[rVV10] Pd3Au2NiSn2 (space group Pmm2) (remark: doubtful: it includes the strain energy of another functional's geometry): ΔE_f = -0.2 eV atom⁻¹
[SevenNet-0+D3(BJ) (machine-learned potential)] CsKMgSe2 (space group P-4m2), at 1.5 GPa: atomic volume = 33 A^3/atom
[HSE] ordered In₀.₅Al₀.₅Sb (space group P-4m2), +1.5% isotropic strain within the (001) plane: calculated band gap = 1.1 eV
[PET-OMAD-S (machine-learned potential)] Ti₂NbTaSi₄ (space group Pmmm), (010) plane strained biaxially by +1.6%, remaining dimensions unchanged: E_strain = 10.01 meV atom⁻¹, average in-plane stress (σ_xx + σ_yy)/2 (tensile > 0) = 6.425 GPa
[GGA-PBEsol] Ca₂ZrTiO₆ (space group I4/m) (remark: doubtful): average electron effective mass = 0.91 m0
[r²SCAN] Cd₅ZnS₃Se₃ (space group P3m1): average electron effective mass = 0.13 m0
[SevenNet-l3i5+D3(BJ) (machine-learned potential)] ZrSn₃Se₈ (space group P-3m1), uniaxially strained by +3% along [1-100]: E_strain = 4.558 meV atom⁻¹, uniaxial stress σ (positive in tension) = 1.893 GPa
[GGA-PBE] Rb4Au7Sn2 (space group R-3m): calculated band gap = 0.0 eV